{"formula": "Fe2CoNi", "sg": "P4/mmm, tetragonal", "xc": "DFT (PBEsol)", "DOS near EF (about ±0.4 eV) [states/eV per atom]": 1.106, "spin polarization P close to the Fermi level [%]": -23.94, "Hill shear modulus [GPa]": 72.96, "aggregate Young's modulus Y (VRH) [GPa]": 191.5, "c11 [GPa]": 203.3, "c12 [GPa]": 123.3}
{"formula": "In2PSb", "sg": "P3m1, trigonal", "case": "mercury-for-indium substitution (next to 1 P and 3 Sb), 1 of 18 replaced", "xc": "DFT (LDA)", "DOS near EF (about ±0.4 eV) [states/eV per atom]": 0.110}
{"formula": "SnSi4C3Ge2", "sg": "Cm, monoclinic", "case": "gallium-for-silicon substitution (site 4 of 4), 1 of 12 replaced", "xc": "PBE+D3(BJ)", "DOS near EF (about ±0.4 eV) [states/eV per atom]": 0.165}
{"formula": "C15 MgCu2", "case": "neutral copper on the magnesium site, 24-atom supercell", "xc": "DFT (PBE)", "DOS near EF (about ±0.4 eV) [states/eV per atom]": 0.365}
{"formula": "Ta2NbN3", "sg": "P-6, hexagonal", "case": "neutral niobium on the tantalum site (3-fold site), 36-atom supercell", "xc": "DFT (LDA)", "DOS near EF (about ±0.4 eV) [states/eV per atom]": 0.127}
{"formula": "Mo2C", "sg": "Pbcn", "xc": "AM05", "DOS near EF (about ±0.4 eV) [states/eV per atom]": 0.545}
{"formula": "LaTiGe2", "sg": "Cmcm", "case": "neutral Ti vacancy, 32-atom cell", "xc": "DFT (PBEsol)", "DOS near EF (about ±0.4 eV) [states/eV per atom]": 0.702}
{"formula": "A15 Mo3Ga", "xc": "DFT (PBEsol)", "DOS near EF (about ±0.4 eV) [states/eV per atom]": 0.443}
{"formula": "RuRh2PtAl4", "sg": "P4mm, tetragonal", "xc": "DFT (PBEsol)", "DOS near EF (about ±0.4 eV) [states/eV per atom]": 0.278}
{"formula": "CoNiSi2", "sg": "Pmmm, orthorhombic", "case": "platinum-for-cobalt substitution, -3.6% biaxial strain in the (100) plane, 1/8 doping", "xc": "DFT (PBEsol)", "DOS near EF (about ±0.4 eV) [states/eV per atom]": 0.513, "spin polarization P close to the Fermi level [%]": -8.80, "net spin magnetization integrated over the cell [μB]": 1.658, "maximum atom-resolved spin moment [μB]": 0.271}
{"formula": "HfTiN2", "sg": "C2, monoclinic", "case": "bismuth-for-hafnium substitution (site 3 of 3), 11.1% Bi doping", "xc": "DFT (PBE)", "DOS near EF (about ±0.4 eV) [states/eV per atom]": 0.404}
{"formula": "C54 titanium disilicide", "case": "molybdenum-for-titanium substitution, 1 of 12 replaced", "xc": "DFT (PBE)", "DOS near EF (about ±0.4 eV) [states/eV per atom]": 0.322}
{"formula": "zirconium(III) chloride", "sg": "P63/mcm, hexagonal", "case": "hafnium-for-zirconium substitution, biaxial ε∥ = +1.6% on (0001), 25% Hf", "xc": "r2SCAN+rVV10", "remark": "doubtful", "DOS near EF (about ±0.4 eV) [states/eV per atom]": 0.563}
{"formula": "PdNi7Ge4Si4", "sg": "Pm, monoclinic", "case": "neutral palladium on the germanium site (next to 6 Ni and 2 Si), 32-atom supercell", "xc": "DFT (LDA)", "DOS near EF (about ±0.4 eV) [states/eV per atom]": 0.332}
{"formula": "Ti4Ge3Si5", "sg": "C2, monoclinic", "xc": "DFT (PBEsol)", "DOS near EF (about ±0.4 eV) [states/eV per atom]": 0.363}
{"formula": "PbGeCSi", "sg": "P3m1, trigonal", "case": "antimony-for-germanium substitution, 25% Sb doping", "xc": "DFT (PBE)", "DOS near EF (about ±0.4 eV) [states/eV per atom]": 0.281}
{"formula": "HfZrC2", "sg": "P4/mmm, tetragonal", "xc": "DFT (r2SCAN)", "DOS near EF (about ±0.4 eV) [states/eV per atom]": 0.127}
{"formula": "Ta2NbSi6", "sg": "C222, orthorhombic", "case": "aluminum-for-silicon substitution (next to 3 Nb, 9 Si and 2 Ta), 4.17% Al doping", "xc": "DFT (PBEsol)", "DOS near EF (about ±0.4 eV) [states/eV per atom]": 0.308}
{"formula": "Ba5Ge3", "sg": "P4/ncc", "xc": "SCAN", "remark": "doubtful: the average over energy may be far from the value at the Fermi level itself, and can even change the other way", "DOS near EF (about ±0.4 eV) [states/eV per atom]": 0.487}
{"formula": "VIr3", "sg": "Pm-3m", "case": "neutral O interstitial, 32-atom cell", "xc": "DFT (r2SCAN)", "DOS near EF (about ±0.4 eV) [states/eV per atom]": 0.596}
{"formula": "Zr3TaC4", "sg": "Pm-3m, cubic", "xc": "r2SCAN+D3(BJ)-ATM", "DOS near EF (about ±0.4 eV) [states/eV per atom]": 0.193, "Hill shear modulus [GPa]": 196.8, "aggregate Young's modulus Y (VRH) [GPa]": 471.9, "Hill-averaged Poisson ratio": 0.199, "polycrystalline longitudinal sound velocity [km/s]": 7.893, "isotropic aggregate VS [km/s]": 4.837}
{"formula": "Ti2MnFe", "sg": "P4/mmm, tetragonal", "case": "at a (001) biaxial strain of +1.5%", "xc": "DFT (r2SCAN)", "remark": "doubtful", "DOS near EF (about ±0.4 eV) [states/eV per atom]": 0.714, "spin polarization P close to the Fermi level [%]": -51.39, "maximum atom-resolved spin moment [μB]": 1.621}
{"formula": "PtCo2Ni", "sg": "P3m1, trigonal", "case": "iron-for-platinum substitution, 25% Fe doping", "xc": "DFT (LDA)", "DOS near EF (about ±0.4 eV) [states/eV per atom]": 1.056, "spin polarization P close to the Fermi level [%]": -46.86, "net spin magnetization integrated over the cell [μB]": 19.06, "maximum atom-resolved spin moment [μB]": 2.549}
{"formula": "WC-type niobium(III) nitride", "case": "tin-for-niobium substitution, biaxial ε∥ = +0.75% on (0001), 25% Sn", "xc": "WC", "DOS near EF (about ±0.4 eV) [states/eV per atom]": 0.280}